Computed values

Formula & Symmetry & System & Theory & Remark & Result \\
\hline
HfZrC2 & P4/mmm & - & PBEsol & - & bulk elastic modulus 243 GPa \\
Pb2Mn3O8 & R-3m & - & r²SCAN+rVV10 & - & calculated bandgap 1.70 eV \\
Nd2Be2SiO7 & P-421m & - & r²SCAN & - & STH level depth 1.80 eV; STH binding energy 0.633 eV \\
CaCu2Sn2(110) surface & P4/nmm & - & r²SCAN & - & surface formation energy 0.89 J/m2 \\
Ag2HgGeTe2S2 & C2 & - & r²SCAN+rVV10 & - & density 6.25 g cm⁻³; decomposition energy ΔEd (compound minus competing phases) 60 meV/atom; cohesive energy of the solid 2.95 eV atom⁻¹ \\
Ta2VB4 & Immm & - & r²SCAN & - & crystal elongation from the Wulff construction 1.02; flatness of the crystal's equilibrium form 1.05; Wulff area ratio A_{hkl}/A_total for the dominant form 47 %; surface energy weighted by Wulff facet area fractions 2.999 J/m2; formation energy of a 5 nm nanoparticle -0.559 eV atom⁻¹; ECS sphericity 0.93 \\
SrZrO3 & Pnma & - & QSGW & - & minimum direct band gap (QSGW) 7.19 eV \\
NiRh18Zn10B8 & P4/mbm & - & r²SCAN & the magnetic order is undecided & total magnetic moment per atom 0.05 μB per atom \\
Ti5NbC4 & C2/m & interstitial Cu & r²SCAN & - & binding energy of a single interstitial Cu atom -2.21 eV; lattice volume expansion due to a single copper interstitial 13.1 Å3; net cell magnetic moment change ΔM for one added Cu atom -2.44 μ_B \\
PbZnB2O5 & C2 & - & r²SCAN+rVV10 & - & atomic volume 12.0 Å^3/atom \\
ScSi2 & Cmcm & - & r²SCAN & - & lowest antisite pair formation energy 2.87 eV \\
LaMoO5 & P2_1/c & - & HSE06 & - & calculated smallest direct gap 3.81 eV \\